Calculated properties

(11-20) hexagonal LiRh surface [P-6m2, no. 187], film thickness 6.6 Å; GGA-PBE (remark: doubtful); density of electronic states g(E) within roughly 0.2 eV on either side of the Fermi level 1.116 states/eV per atom
(110) cubic niobium(IV) carbide surface [F-43m, no. 216], film thickness 3.4 Å; GGA-PBE; density of electronic states g(E) within roughly 0.2 eV on either side of the Fermi level 1.023 states/eV per atom
LiBi [P4/mmm], (110) surface, 7.1 Å film; GGA-PBEsol; density of electronic states g(E) within roughly 0.2 eV on either side of the Fermi level 0.464 states/eV per atom
(100) tetragonal MgGaN surface [P4/nmm, no. 129], film thickness 4.8 Å; PBEsol+D3(BJ) (remark: doubtful); density of electronic states g(E) within roughly 0.2 eV on either side of the Fermi level 0.139 states/eV per atom